Simulation summary

r2SCAN molecular dynamics predicts that one impact of a neutral 25 eV Ar atom on Si(111), with one H on each top Si atom, after 5.2 exchanges per nm² of H for F (incident along the normal, on a line that passes 1.28 Å from F 1.6 Å above the top and 1.25 Å from Si 0.1 Å below the top, slab at 0 K, depths below the host's highest atom, negative above it) (remark: one trajectory, not a mean) has a potential energy gain after 32.6 fs of 2.52 eV, a potential energy gain after 39.9 fs of 5.87 eV, a potential energy gain after 87.9 fs of 15.56 eV, a potential energy gain after 227.4 fs of 14.69 eV, a potential energy gain after 336.9 fs of 15.10 eV and a potential energy gain after 498.9 fs of 12.91 eV.